Q: What does DFT (r2SCAN) give for orthorhombic Zr₃Rh₂PdAlIn₂ (#38) (biaxially strained by +1% in the (001) plane)?
A: The density of states within about 0.2 eV of the Fermi energy is 0.497 states/eV per atom, the energy relative to the unstrained structure is 2.282 meV/atom and the average in-plane normal stress (+ tensile, − compressive) is 1.957 GPa.

Task: estimate the DFT (r2SCAN) result for rhombohedral Y₂Ga₂Se (#166) (biaxially strained by +1.5% in the (0001) plane).
Answer: density of states within about 0.2 eV of the Fermi energy 0.224 states/eV per atom, energy relative to the unstrained structure 5.555 meV/atom and average in-plane normal stress (+ tensile, − compressive) 2.647 GPa